Calculated properties

Q: What does DFT-PBEsol give for randomly placed Ar atoms on Ir sites in Ir [Fm-3m] (5.8 per 100 lattice sites)?
A: The typical distance from Ar to the nearest Ar is 3.22 Å, the typical distance from Ar to the nearest Ir is 2.73 Å and the typical distance from Ir to the nearest Ir is 2.66 Å.